{"formula": "SrMg2Sn2", "sg": "I4/mmm", "xc": "WC", "DOS near EF (about ±0.2 eV) [states/eV per atom]": 0.366}